DFT results

LDA gives GaBN2 (space group P-6m2, #187) (remark: without LO-TO splitting) a highest Γ-point phonon frequency of 1075 cm⁻¹.